Simulation summary

Compound	Case	Functional	Result
CH₃(ads) on clean Rh(111)	molecular adsorbate, areal density 1.01 nm⁻²	r2SCAN+rVV10	shortest bond from adsorbate C to surface Rh 2.23 Å; largest change in C-H bond length on adsorption 0.038 Å
ring-C6 adsorbed on Si-terminated MnP-type RhSi(011) (axes b < a < c)	ring-C6: a ring of bare carbon atoms	rev-vdW-DF2	shortest bond from adsorbate C to surface Rh 2.05 Å; shortest bond from adsorbate C to surface Si 1.86 Å; longest C-C bond length within the adsorbate 1.47 Å
Rh(C2H4)2Cp adsorbed on Al/Rh-terminated RhAl(110)	-	rev-vdW-DF2	shortest bond from adsorbate C to surface Rh 2.46 Å; longest Rh-C bond length within the adsorbate 2.33 Å; longest C-C bond length within the adsorbate 1.45 Å